Simulation summary

DFT-r2SCAN predicts that Ti₅ZnGa₄ (P4/mmm, No. 123) has a Bader partial charge averaged over Ti sites of 0.97 e, a Bader partial charge averaged over Zn sites of -0.99 e and a Bader partial charge averaged over Ga sites of -0.97 e.
DFT-r2SCAN gives Ca₃Ir₃Ge₈ (C2/m, No. 12) an electronic DOS at the Fermi energy of 0.28 per eV per atom.
DFT-r2SCAN gives Cr23C6-type Fe₂₃B₆ (Fm3̄m, No. 225) an elastic modulus c11 of 296 GPa, an elastic modulus c12 of 138 GPa and an elastic modulus c44 of 99.8 GPa.
DFT-r2SCAN predicts that Sc7Co2S2 (Imm2) has a R at λ = 450 nm of 46 %, a R at λ = 550 nm of 47 %, a R at λ = 633 nm of 47 % and a R at λ = 650 nm of 47 %.
DFT-r2SCAN gives Ca₂YHfAs₄ (P2/m, No. 10) a real dielectric function ε1(633 nm) of 4.1 and an ε2 at 633 nm of 9.7.
DFT-r2SCAN gives Ca₄Pt₂AgAu (R3̄m, No. 166) a R at λ = 450 nm of 49 %, a R at λ = 550 nm of 59 %, a R at λ = 633 nm of 60 % and a R at λ = 650 nm of 60 %.
DFT-r2SCAN gives Ba₂MgGa₃Al₄ (P4̄m2, No. 115) a R at λ = 450 nm of 61 %, a R at λ = 550 nm of 59 %, a R at λ = 633 nm of 59 % and a R at λ = 650 nm of 58 %.
DFT-r2SCAN predicts that Ba3Sr2CaO6 (C2/m) has a ΔE(VB1–VB2) of 0.01 eV.
DFT-r2SCAN predicts that Ba₂Au₃InGe₄ (P4̄m2, No. 115) has an electronic DOS at the Fermi energy of 0.33 per eV per atom.
DFT-r2SCAN gives In₂Ga₄Al (Cmmm, No. 65) a ρ_calc of 6.32 g/cm^3.
DFT-r2SCAN gives Sc₁₂Ni₆Pd (Im3̄, No. 204) a number of electrons per f.u. not assigned to any atom of 0.91.
DFT-r2SCAN predicts that Hf₃Pd₄ (R3̄, No. 148) has a number of electrons in occupied 5d states per Hf atom of 2.8, an occupied Hf 5d band center relative to the Fermi level of -2.83 eV, a number of electrons in occupied 4d states per Pd atom of 9.2 and an occupied Pd 4d band center relative to the Fermi level of -3.96 eV.